Calculated properties

| formula | space group | case | theory | remark | highest phonon wavenumber at q = 0 (without LO–TO splitting) [cm⁻¹] | experiment |
|---|---|---|---|---|---|---|
| ordered Mg0.2Zn0.8O | C2/m | -1% biaxial strain parallel to (001) | PBEsol | without LO-TO splitting | 509 | - |
| NbNiAl2 | I-4m2 | - | PBEsol | without LO-TO splitting | 373 | - |
| 4H-Ge | - | -2% biaxial strain parallel to (0001) | Tersoff (force field) | without LO-TO splitting | 348 | unstrained Ge (diamond, Fd-3m): highest zone-centre phonon = 300.7 cm⁻¹ (single crystal, 298 K, Raman scattering) |
| Li2BiNbO6 | R3 | - | PBE | without LO-TO splitting | 726 | - |